Task: estimate the DFT-HSE06 result for AlGa3In2N6 (Pm).
Answer: calculated Eg 2.0 eV

Task: estimate the DD-r2SCANH result for InAsP2Se6 (P21).
Answer: calculated Eg 1.8 eV

Q: What does DFT-HSE06 give for HgPb4Se5 (C2/m)?
A: The calculated Eg is 0.6 eV.

Q: What does DFT-r2SCAN give for NaTi2TaO6 (R-3)?
A: The calculated Eg is 0.0 eV.